Calculated properties

At the r2SCAN+rVV10 level, C24H26Cr (space group P-1, no. 2) shows a ΔEf of -0.04 eV per atom.
According to r2SCAN, Pd15ZnBi4 (space group P4/mmm) has a cell volume per atom of 16.7 Å3/atom.
At the r2SCAN level, Ca2RhIr3P4 (space group P-4m2) shows a resistivity–mean free path product along the worst axis of 90.9 ×10⁻¹⁶ Ω m².
According to r2SCAN shifted to the HSE06 gap, the potassium lithium copper fluoride K3Li2CuF8 (space group P-3m1, no. 164) has a long-wavelength limit of the optical refractive index n∞ of 1.52, a high-frequency dielectric constant ε∞ of 2.32, a RI at 589 nm of 1.72, a birefringence Δn at long wavelengths of 0.042, a birefringence (λ = 589 nm) of 0.125 and a direct optical absorption onset E_onset at 1 μm⁻¹ of 2.19 eV.
According to r2SCAN+U+rVV10, the silver molybdenum bromide Ag3MoBr8 (space group C222, no. 21) has a nearest-neighbour bond length d(Ag–Br) of 2.60 Å and a nearest-neighbour bond length d(Mo–Br) of 2.62 Å.
At the r2SCAN+rVV10 level, the barium tin sulfide BaSnS3 (space group Cmcm, no. 63) shows an electron band mass of 0.22 mₑ.
According to r2SCAN+U, the zinc iron iridium oxide Zn2FeIrO6 (space group P21/c, no. 14) has an average Zn Bader charge of 1.37 e, an average Fe Bader charge of 1.94 e, an average Ir Bader charge of 2.04 e and an average O Bader charge of -1.12 e.
At the r2SCAN level, KBiF6 (potassium hexafluorobismuthate(V)) (space group Ia-3, no. 206) shows a Vzz at the K nucleus of 2.46 ×10²¹ V/m², a η of the EFG at K of 0.00, a magnitude of the K quadrupole coupling constant of 3.59 MHz, a highest zero-field quadrupole resonance frequency of the K nuclei of 1.79 MHz, a Vzz at the Bi nucleus of -4.09 ×10²¹ V/m² and a η of the EFG at Bi of 0.00.
At the r2SCAN level, ScIrPtZn (space group Pmmm) shows a nearest-neighbour bond length d(Pt–Zn) of 2.71 Å and a nearest-neighbour bond length d(Sc–Ir) of 2.71 Å.
According to r2SCAN, the lanthanum copper phosphide LaCuP2 (space group Fmm2, no. 42) has a magnitude of the Cu quadrupole coupling constant of 3.64 MHz and a highest zero-field quadrupole resonance frequency of the Cu nuclei of 1.83 MHz.
According to r2SCAN, the magnesium manganese antimonide Mg14MnSb (space group P-6m2, no. 187) has a 3d-projected local density of states at the Fermi level per eV per manganese atom of 0.72, a 5s-projected local density of states at the Fermi level per eV per antimony atom of 0.013 and a 5p-projected local density of states at the Fermi level per eV per antimony atom of 0.38.
At the r2SCAN shifted to the HSE06 gap level, MoTmO4Cl (space group C2/m, no. 12) shows a long-wavelength limit of the optical refractive index n∞ of 1.97, a high-frequency dielectric constant ε∞ of 3.87, a RI at 589 nm of 2.02, a birefringence Δn at long wavelengths of 0.120, a birefringence (λ = 589 nm) of 0.132 and an Abbe value of 28.